## Ni$_4$Zn$_5$Ga intermetallic (C2/m)
r2SCAN meta-GGA results
Ni 3d PDOS at E$_F$ (states/eV/Ni atom): 0.51
Zn 3d PDOS at E$_F$ (states/eV/Zn atom): 0.009
Ga 4s PDOS at E$_F$ (states/eV/Ga atom): 0.058
Ga 4p PDOS at E$_F$ (states/eV/Ga atom): 0.34

## NH$_4$CsCl$_2$ (I4$_1$/amd)
HSE06 hybrid DFT results
computed smallest valence-to-conduction band separation at the same k-point: 5.83 eV
computed band gap with SOC: 5.77 eV